Computed values

Q: What does BLYP give for VMn2Si (#225)?
A: The mean atomic volume is 12 Å3/atom.